DFT results

| compound | case | theory | remark | lower limit of the common logarithm of the Pt(111)-to-SiO2 uptake-rate ratio at 550 °C | upper bound of log_10(r_Pt(111)/r_SiO2), r = uptake rate, at 550 °C |
|---|---|---|---|---|---|
| clean Pt(111) compared with amorphous SiO2 with an OH density of 4.1 nm⁻² | initial uptake of MoCl5 with no inhibitor, 10 Pa precursor partial pressure | transition-state theory on rev-vdW-DF2//r2SCAN+rVV10 (no better than guessing on published processes) | this method missed its lab check on sticking probabilities; first steps on ideal surfaces, not a film's selectivity; one patch of a glass that a learned potential made; the limits are for a further step that takes 1 s or no time; the slab has a lower form; this approach missed its lab check on selectivity; uptake on Pt(111) may be too high; uptake on SiO2 may be too low | 0.3 | 2.8 |